Simulation summary

[r²SCAN] Pt₇Cu [Fm3̄m], Na(Pt) defect (next to 12 Pt), 1 in every 28 substituted: density of states within about 0.4 eV of the Fermi energy = 1.039 states/eV per atom
[PBEsol] ZrNi₂Al₅ [I4/mmm], Hf(Zr) defect, 1 in every 5 substituted: energy of substitution = 0.4 eV
[HSE06] IrCoGa₂ [P4/mmm]: calculated band gap Eg = 0.0 eV
[GAM] Nb₅Cu (110) surface [P4/mmm], 7.0 Å thick layer: calculated band gap Eg = 0.0 eV